DFT results

When Ni2P (P-62m) is measured, the density is 7.33 g/cm³ (hexagonal). With DFT-r2SCAN, we obtain for hexagonal dinickel phosphide a ρ of 7.54 g/cm3, an energy of cohesion of 4.72 eV atom⁻¹ and an electronic density of states at the Fermi level N(E_F) of 0.64 per eV per atom.
Calculations on NaAuS2 (space group P-421m) with DFT-r2SCAN yield a ρ of 5.29 g/cm3 and an energy of cohesion of 3.20 eV atom⁻¹.